Calculated properties

- Gd2BiO2 (I4/mmm): MACE-MPA-0 (machine-learned potential) volume 21.2 Å³/atom
- Al2GaInN4 (P3m1): DFT-r2SCAN volume 11.9 Å³/atom